Compound, Space group, System, Theory, Remark, Calculated VBM–CBM gap [eV]
Pb3S4Se2Sn3, "P3m1, trigonal", -1% strain applied along the [11-20] axis, DFT-r2SCAN, "doubtful: the cells may differ in a second way, such as a distortion that only some of them made, so their differences needn't come from the stated change", 0.29
GePtTi, "P4/nmm, tetragonal", +0.75% (001) biaxial strain, DFT-r2SCAN, -, 0.00
BSbSe, "R-3m, rhombohedral", -, HSEsol, -, 0.00
Cd5MgS5Te, "P3m1, trigonal", -, DFT-HSE06, -, 0.80
AgAl3CoIr, "I4/mmm, tetragonal", -, DFT-HSE06, -, 0.00
Cd2Sn2ZnSe5, R3m, at 1.5 GPa, DFT-PBEsol, -, 0.00
MgRu2CoC, P4/mmm, -, rev-vdW-DF2, -, 0.00
HfSeTe, "I212121, orthorhombic", -, evGW0@r2SCAN, -, 2.62